MACE-MPA-0 (machine-learned potential) predicts that Fe2Co4AlGaC2 in #139 has a bulk modulus of 204 GPa.
PBEsol predicts that SiCO2Cl in C2/m has a bulk modulus of 2 GPa.
PET-MAD-S 1.6+D3(BJ) (machine-learned potential) predicts that K2InH5 in #123 has a bulk modulus of 16 GPa.
PET-MAD-S 1.6 (machine-learned potential) gives Ti6TaAlC4 in #187 a bulk modulus of 166 GPa.
HSE06 predicts that Y2Cu2Ga in Cmmm has a bulk modulus of 74 GPa.
PBEsol gives MgGa2S2Te2 in #5 a bulk modulus of 35 GPa.
PBEsol predicts that CsKRbBiF6 in #146 has a bulk modulus of 25 GPa.
PBEsol predicts that CsScSe2 in #160 has a bulk modulus of 42 GPa.
PET-OMat-S (machine-learned potential) gives Ta3Nb3C4 in #38 a bulk modulus of 255 GPa.
MACE-MPA-0 (machine-learned potential) predicts that Ag4SiGeSe6 in #8 has a bulk modulus of 39 GPa.
PET-OMat-S (machine-learned potential) predicts that CrFeCoPb in #216 has a bulk modulus of 114 GPa.
HSE06 predicts that BaCaAg2Zn2 in #164 has a bulk modulus of 34 GPa.
PBEsol predicts that Li2InGaSe4 in #121 has a bulk modulus of 38 GPa.
PET-OMat-S (machine-learned potential) predicts that TaVMoRu in F-43m has a bulk modulus of 229 GPa.
PBEsol predicts that Y3PtZn3Si2 in #189 has a bulk modulus of 99 GPa.
PET-OMAD-S (machine-learned potential) predicts that NbRuMo2 in P4/mmm has a bulk modulus of 246 GPa.